r2SCAN+rVV10 run on clean Ru(0001) surface, Hf atom (bonded to H and 8 C, and to 4 Ru of the surface) of intact adsorbed HfCp2Me2, adsorbed at an areal density of 0.99/nm² (remark: partly dissociated, with a bond stretched by over 18%) finished: internuclear distance of the hafnium-hydrogen bond = 2.17 Å, d_min(Hf–C) = 2.43 Å, longest Hf-C bond distance = 2.76 Å, d_min(Hf_ads–Ru_surf) = 2.60 Å, max. Hf-Ru bond length (adsorbate-substrate) = 3.35 Å, Δz above the uppermost heavy atom of the adsorbate-free surface = 2.3 Å